{"compound": "K₄Y₂Sb₂Se₇I", "space_group": "#1", "system": "pair arrangement: intermediate", "method": "PET-OMat-S (machine-learned potential)", "pair interaction energy E_int (negative values indicate attraction) [eV]": 0.765}
{"compound": "Cd₃Zn₆Se₃AsTe₅", "space_group": "#1", "system": "two solute atoms near each other", "method": "DFT-r2SCAN", "remark": "doubtful: the reference from which the result counts may be unsound", "pair interaction energy E_int (negative values indicate attraction) [eV]": 0.111}